r2SCAN+rVV10 run on PbCl2-type barium chlorobromide finished: density = 4.33 g/cm3, formation energy with respect to competing phases = 82 meV atom⁻¹, cohesive energy E_c = 4.42 eV/atom [experimental value: BaBrCl (Pnma): density = 4.5 g/cm³ (Eu-doped)]